{"compound": "Zr3NiGe2Si2", "space_group": "Pmm2", "method": "PBEsol", "density of states within about 0.2 eV of the Fermi level [states/eV per atom]": 0.389}
{"compound": "F₄GeMn", "space_group": "C2/c, monoclinic", "method": "r2SCAN", "net magnetic moment [μB per atom]": 0.83}
{"compound": "GaMnNb", "space_group": "P6₃/mmc, hexagonal", "method": "rMGGAC", "remark": "doubtful", "spin polarisation near the Fermi level [%]": 11.90}
{"compound": "Ga7Bi3As2Sb2", "space_group": "R3m", "method": "r2SCAN", "density of states within about 0.4 eV of the Fermi level [states/eV per atom]": 0.067}
{"compound": "SiGeC2", "space_group": "P3m1", "method": "PBEsol+D3(BJ)", "computed smallest direct gap [eV]": 3.177}
{"compound": "Al₃As₂In₃P₄", "space_group": "P3m1, trigonal", "method": "GFN1-xTB (tight binding)", "lowest optical phonon at the zone centre (negative if imaginary) [cm⁻¹]": 20.47}
{"compound": "Pd3AuSn6", "space_group": "R-3m", "method": "PBEsol", "elastic constant C33 [GPa]": 160.5, "elastic constant C44 [GPa]": 29.97, "Poisson's ratio (Hill average)": 0.368, "longitudinal speed of sound in a polycrystal [km/s]": 3.782, "transverse speed of sound in a polycrystal [km/s]": 1.729, "elastic Debye temperature [K]": 207.6}
{"compound": "AuMg₂Zr", "space_group": "I4/mmm, tetragonal", "method": "PBEsol", "density of states within about 0.2 eV of the Fermi level [states/eV per atom]": 0.404}
{"compound": "AgCrTi₂", "space_group": "P4/mmm, tetragonal", "system": "fixed Zr₂CrAg cell", "method": "PBEsol", "density of states within about 0.2 eV of the Fermi level [states/eV per atom]": 1.015, "shear modulus (Hill average) [GPa]": 19.00, "Young's modulus (Hill average) [GPa]": 49.85, "elastic constant C11 [GPa]": 127.1, "elastic constant C12 [GPa]": 22.05, "elastic constant C13 [GPa]": 26.61}
{"compound": "ordered GaSe₀.₇₅S₀.₂₅", "space_group": "P6₃mc, hexagonal", "system": "uniaxial strain ε = +1.2% along [11̄00]", "method": "EV93", "hole mass (harmonic mean over directions) [m_e]": 0.412}
{"compound": "CNNaO", "space_group": "Cm, monoclinic", "method": "r²SCAN+rVV10", "volume [Å³ per atom]": 13.4}
{"compound": "Pt3CuSi6", "space_group": "R-3m", "method": "BEEF-vdW", "density of states within about 0.2 eV of the Fermi level [states/eV per atom]": 0.228}
{"compound": "Mg3CrO6", "space_group": "R3", "method": "MS2", "computed smallest direct gap [eV]": 1.094}
{"compound": "H₆NiPb", "space_group": "R3̄m, rhombohedral", "system": "(101̄0)-plane biaxial strain: +2.4%, cell clamped out of plane", "method": "HSE06", "mean distance to the nearest neighbour [Å]": 1.631, "shortest distance from Ni to its first shell of neighbours [Å]": 1.491, "longest distance from Ni to its first shell of neighbours [Å]": 1.492}
{"compound": "W2FeB2", "space_group": "P4/mbm", "method": "r²SCAN+SOC", "density of states within about 0.2 eV of the Fermi level [states/eV per atom]": 0.425, "largest spin moment on one atom [μB]": 1.999, "largest orbital moment on one atom, in size [μB]": 0.102}
{"compound": "CoRhScSi₂", "space_group": "F222, orthorhombic", "method": "SevenNet-0 (machine-learned potential)", "bulk modulus [GPa]": 160}